Calculated properties

Compound; Space group; Case; Method; Remark; Result
Ti2MoGa2; P4/mbm; -; r²SCAN; -; DOS within ~0.4 eV of EF 0.638 states/eV per atom
SnMn3N; Pm-3m, No. 221; S at the N position (S_N), substituted fraction x = 1/7; PBEsol; -; "DOS within ~0.4 eV of EF 0.976 states/eV per atom; spin polarisation of the electronic states near the Fermi level -14.48 %; net spin magnetisation per cell 17.93 Bohr magnetons; largest on-site spin moment 0.880 Bohr magnetons"
AuNiBa2As2; P-6m2, No. 187; -; MVS; -; DOS within ~0.4 eV of EF 0.578 states/eV per atom
InZr4MgC2; P-6m2, No. 187; Zn at the In position (Zn_In), substituted fraction x = 1/4; HSE06; -; DOS within ~0.4 eV of EF 0.441 states/eV per atom
Ca2RuIr3Si4; P-4m2; neutral Ru vacancy, 40-atom cell; LDA; -; DOS within ~0.4 eV of EF 0.460 states/eV per atom
Y8CSe3S4; R-3m; -; MS0; -; DOS within ~0.4 eV of EF 0.329 states/eV per atom
nickel monoboride (NiB); Cmcm, No. 63; Sn at the Ni position (Sn_Ni), substituted fraction x = 1/12; HSE06; -; DOS within ~0.4 eV of EF 0.249 states/eV per atom
In6Pd6Ca; C2/m, No. 12; neutral Pd antisite on the In site (Pd_In) (14-fold site), calculated in a cell of 26 atoms; vdW-DF3-opt2; -; DOS within ~0.4 eV of EF 0.465 states/eV per atom
Mg6Ba2Ge3; P31m, No. 157; Ga at the Ge position (Ga_Ge), substituted fraction x = 1/9; r²SCAN+SOC; -; DOS within ~0.4 eV of EF 0.363 states/eV per atom
Ga5NAs4; Imm2, No. 44; neutral vacancy on the As sublattice (V_As) (site 2 of 2), calculated in a cell of 30 atoms; OFR2; -; DOS within ~0.4 eV of EF 0.114 states/eV per atom
PdNi2AuIn6; Pm; -; SCAN; -; DOS within ~0.4 eV of EF 0.253 states/eV per atom
WTa2S5Se; Cm, No. 8; -; HSE06+D3(BJ); -; DOS within ~0.4 eV of EF 0.419 states/eV per atom
Zn3RuLa2; R-3m, No. 166; -; r²SCAN; -; DOS within ~0.4 eV of EF 0.732 states/eV per atom
PtSn2NbTe4Se4; P2/m, No. 10; -; r²SCAN+D3(BJ); -; DOS within ~0.4 eV of EF 0.437 states/eV per atom
Sn3Ni2; P63/mmc, No. 194; neutral vacancy on the Ni sublattice (V_Ni), calculated in a cell of 30 atoms; r²SCAN; -; DOS within ~0.4 eV of EF 0.347 states/eV per atom
Al2Ni9Mo; P4/mmm, No. 123; -; r²SCAN+rVV10; doubtful: the average over energy may be far from the value at the Fermi level itself, and can even change the other way; DOS within ~0.4 eV of EF 0.646 states/eV per atom